- D0c AlPt3, Mn atom occupying an Al lattice site, substituted fraction x = 1/8: N12 total magnetization of the cell 4.353 μB, highest spin magnetic moment among all atomic sites 3.669 μB
- Mn2GeBr6 in No. 12, S atom occupying a Br lattice site (next to 2 Ge and 1 Mn), substituted fraction x = 1/24: rVV10 total magnetization of the cell 39 μB, highest spin magnetic moment among all atomic sites 4.503 μB
- In2SiO5 in No. 2, Mg atom occupying an In lattice site (site 4 of 4), substituted fraction x = 1/8: LDA (remark: doubtful: the moment doesn't fit the electron count, so bands are partly filled on this k-mesh) total magnetization of the cell 0.855 μB, highest spin magnetic moment among all atomic sites 0.114 μB
- CoUBa2O6 in No. 225, Ag atom occupying a Co lattice site, substituted fraction x = 1/4: PBEsol total magnetization of the cell 10 μB, highest spin magnetic moment among all atomic sites 2.539 μB
- BiMnCsCl6 in No. 149, neutral Cl self-interstitial, supercell of 27 atoms: LDA total magnetization of the cell 14 μB, highest spin magnetic moment among all atomic sites 4.758 μB
- dolomite-type CoCaC2O6, neutral vacancy on the C sublattice, supercell of 40 atoms: r2SCAN (remark: doubtful: the moment doesn't fit the electron count, so bands are partly filled on this k-mesh) total magnetization of the cell 14.23 μB, highest spin magnetic moment among all atomic sites 2.739 μB
- In2Sc3YN6 in No. 5, Hg atom occupying an In lattice site (site 1 of 2), doped with 16.7% mercury: PBEsol (remark: doubtful) total magnetization of the cell 0.183 μB, highest spin magnetic moment among all atomic sites 0.038 μB
- B-vanadium(V) oxide in No. 15, Pt atom occupying a vanadium lattice site, doped with 12.5% platinum: r2SCAN total magnetization of the cell 1 μB, highest spin magnetic moment among all atomic sites 0.295 μB